Computed values

Be on Ta's site in amorphous Ta2N, mean over sites; r2SCAN (remark: a learned potential made the glass); local magnetic moment of Be: 0.0 μB; distance between Be and the closest atom: 1.70 Å